* Pb₃ZnSeTe₃ (space group Cm, #8), on the lattice of Cd3ZnSeTe3: DFT-PBEsol mean nearest-neighbour distance 2.742 Å, mean bond length between the Pb site and its 4 nearest neighbours 3.044 Å
* NaScRuH₆ (space group F4̄3m, #216), on the lattice of NaYRuH6: DFT-r2SCAN mean nearest-neighbour distance 1.870 Å, mean bond length between the Sc site and its 12 nearest neighbours 2.473 Å
* CaSi₂Al₂ (space group P4/nmm, #129), on the lattice of CaGa2Al2: DFT-r2SCAN mean nearest-neighbour distance 2.707 Å, mean first-shell distance ⟨R⟩ for the Si site 2.568 Å
* TaNi₂B₂ (space group I4/mmm, #139), on the lattice of HfNi2B2: DFT-r2SCAN mean nearest-neighbour distance 2.074 Å, mean bond length between the Ta site and its 16 nearest neighbours 2.664 Å
* Mg3Mn2HgSe6 (space group P3m1), on the lattice of Mg3Mn2HgS6: DFT-HSE06 mean nearest-neighbour distance 2.465 Å, mean bond length between the Se site and its 4 nearest neighbours 2.473 Å
* GaAl₂P₂As (space group I4̄m2, #119), +4.5% biaxial strain in the (001) plane, other dimensions held: DFT-r2SCAN mean nearest-neighbour distance 2.457 Å, minimum distance from P to its nearest neighbors 2.446 Å, longest P bond length in the first coordination shell 2.456 Å
* Na₃MnH₆ (space group R3̄, #148), -3.6% biaxial strain in the (11-20) plane, other dimensions held: DFT-HSE06 mean nearest-neighbour distance 1.809 Å, minimum distance from Na to its nearest neighbors 2.110 Å, longest Na bond length in the first coordination shell 3.084 Å
* Cd₂ZnSeTe₂ (space group I4̄m2, #119), on the lattice of Hg2ZnSeTe2: DFT-r2SCAN mean nearest-neighbour distance 2.678 Å, mean bond length between the Cd site and its 4 nearest neighbours 2.753 Å
* SeTe₂ (space group P1, #1), +1% biaxial strain in the (001) plane, other dimensions held: HSE06+D3 mean nearest-neighbour distance 2.616 Å, minimum distance from Se to its nearest neighbors 2.580 Å, longest Se bond length in the first coordination shell 2.598 Å
* Rh₂PdAl (space group I4/mmm, #139), on the lattice of Rh2PdSn: DFT-r2SCAN mean nearest-neighbour distance 2.749 Å, mean bond length between the Al site and its 12 nearest neighbours 2.800 Å
* Lu2AuCuGe2 (space group P3m1), on the lattice of Y2AuCuGe2: DFT-PBEsol mean nearest-neighbour distance 2.679 Å, mean bond length between the Lu site and its 14 nearest neighbours 3.152 Å
* ZrS (space group P4/nmm, #129), +1.6% biaxial strain in the (110) plane, other dimensions held: DFT-r2SCAN mean nearest-neighbour distance 2.624 Å, minimum distance from Zr to its nearest neighbors 2.624 Å, longest Zr bond length in the first coordination shell 2.941 Å
* HfMoNiSi₂ (space group I4̄m2, #119), on the lattice of HfCoNiSi2: DFT-r2SCAN mean nearest-neighbour distance 2.346 Å, mean bond length between the Mo site and its 4 nearest neighbours 2.281 Å
* PtNi₅ (space group P6̄m2, #187), on the lattice of CoNi5: DFT-r2SCAN mean nearest-neighbour distance 2.405 Å, mean bond length between the Pt site and its 12 nearest neighbours 2.538 Å
* LuGeNO₂ (space group Imma, #74), on the lattice of LaGeNO2: DFT-HSE06 mean nearest-neighbour distance 2.046 Å, mean bond length between the Lu site and its 11 nearest neighbours 2.702 Å
* W₂HfSi₂C₅ (space group P3m1, #156), on the lattice of W2TiSi2C5: DFT-r2SCAN mean nearest-neighbour distance 1.934 Å, mean bond length between the Hf site and its 4 nearest neighbours 2.091 Å
* NiAs-type PtSn, +1.6% biaxial strain in the (11-20) plane, other dimensions held: DFT-r2SCAN mean nearest-neighbour distance 2.779 Å, minimum distance from Sn to its nearest neighbors 2.779 Å, longest Sn bond length in the first coordination shell 2.782 Å
* KAs₃ (space group I4/mcm, #140): DFT-PBEsol (remark: doubtful) mean nearest-neighbour distance 2.557 Å, lattice constant a 7.446 Å, c 8.988 Å, mean first-shell distance ⟨R⟩ for the As site 2.249 Å
* hexagonal ZnS, +2.25% uniaxial strain along [1-100], other dimensions held: DFT-r2SCAN mean nearest-neighbour distance 2.348 Å, minimum distance from Zn to its nearest neighbors 2.348 Å, longest Zn bond length in the first coordination shell 2.359 Å
* Ga₂Sb₄N₃As₃ (space group Pmm2, #25), on the lattice of Ga2Al4N3As3: DFT-r2SCAN mean nearest-neighbour distance 2.077 Å, mean first-shell distance ⟨R⟩ for the Sb site 2.037 Å
* Ag₂Si (space group R3̄m, #166), on the lattice of Li2Si: DFT-r2SCAN mean nearest-neighbour distance 2.555 Å, mean first-shell distance ⟨R⟩ for the Ag site 2.897 Å
* BN (space group F-43m), +3% shear strain between [110] and [001]: DFT-r2SCAN mean nearest-neighbour distance 1.544 Å, minimum distance from N to its nearest neighbors 1.544 Å, longest N bond length in the first coordination shell 1.587 Å
* ScVO₄ (space group I4₁/a, #88), on the lattice of LuVO4: DFT-r2SCAN mean nearest-neighbour distance 1.827 Å, mean bond length between the Sc site and its 8 nearest neighbours 2.306 Å
* CuAl₃As₂Te₂ (space group P4̄m2, #115), on the lattice of CuGa3As2Te2: DFT-HSE06 mean nearest-neighbour distance 2.516 Å, mean bond length between the Al site and its 4 nearest neighbours 2.529 Å
* MgZn₂SeTe₂ (space group Imm2, #44), +2.25% shear strain between [100] and [010]: DFT-r2SCAN mean nearest-neighbour distance 2.547 Å, minimum distance from Zn to its nearest neighbors 2.472 Å, longest Zn bond length in the first coordination shell 2.651 Å
* WGe₅C₆ (space group C222, #21), on the lattice of WSi5C6: DFT-r2SCAN mean nearest-neighbour distance 1.915 Å, mean bond length between the Ge site and its 4 nearest neighbours 1.913 Å
* CsNaHgSe2 (space group I-4m2), on the lattice of CsNaHgTe2: DFT-HSE06 mean nearest-neighbour distance 3.115 Å, mean bond length between the Se site and its 4 nearest neighbours 2.843 Å
* Sr₃Al₂As₄ (space group C2/c, #15), +1.5% biaxial strain in the (100) plane, other dimensions held: DFT-r2SCAN mean nearest-neighbour distance 2.704 Å, minimum distance from As to its nearest neighbors 2.487 Å, longest As bond length in the first coordination shell 2.548 Å
* Hf₃Se (space group Cmcm, #63), on the lattice of Ti3Se: DFT-r2SCAN mean nearest-neighbour distance 2.585 Å, mean first-shell distance ⟨R⟩ for the Hf site 2.846 Å
* TaNbPt2 (space group C2/m), +2.4% biaxial strain in the (001) plane, other dimensions held: DFT-r2SCAN mean nearest-neighbour distance 2.841 Å, minimum distance from Pt to its nearest neighbors 2.838 Å, longest Pt bond length in the first coordination shell 2.972 Å
* Ta2O5 (space group Pmmn), +2% uniaxial strain along [001], other dimensions held: DFT-r2SCAN mean nearest-neighbour distance 1.886 Å, minimum distance from O to its nearest neighbors 1.827 Å, longest O bond length in the first coordination shell 2.202 Å
* V₄ZnAlC₂ (space group P6̄m2, #187), on the lattice of V4AuAlC2: DFT-r2SCAN mean nearest-neighbour distance 2.196 Å, mean bond length between the Zn site and its 12 nearest neighbours 2.839 Å